Computed values

Q: What does r²SCAN give for ordered In0.25Al0.75P (No. 38) (fixed GaAl3P4 cell)?
A: The hole effective mass mh* harmonically averaged over directions is 0.336 m_e.

Task: estimate the MACE-MPA-0 (machine-learned potential) result for In3 Mn2 (No. 83) (remark: not the ground state).
Answer: elastic modulus C44 20.46 GPa, Voigt-Reuss-Hill Poisson ratio ν_VRH 0.396, polycrystalline longitudinal sound velocity 3.070 km s⁻¹, polycrystalline transverse sound velocity 1.273 km s⁻¹ and Debye temperature from elastic constants 158.9 K

Q: What does GGA-PBEsol give for Au9 Zn2 (No. 12)?
A: The DOS near EF (about ±0.4 eV) is 0.282 states/eV per atom.

Q: What does rev-vdW-DF2 give for Nb1 S2 Se2 W1 (No. 6) ((001) biaxial strain, ε = +1.6%)?
A: The DOS near EF (about ±0.4 eV) is 0.392 states/eV per atom, the total energy per atom referenced to zero strain is 6.653 meV/atom and the ⟨σ∥⟩ (tension positive) is 3.416 GPa.